## W at the (101̄1)[12̄10] symmetric tilt grain boundary in hcp Ru, substituted for Ru, areal solute concentration 7.6 atoms/nm²
DFT-r2SCAN results
nearest-neighbour W–Ru spacing (minimum): 2.61 Å
nearest-neighbor W-W distance (shortest): 2.70 Å
tungsten solute charge by Bader partitioning: 0.73 e
GB expansion along the plane normal, referenced to the clean GB: 0.10 Å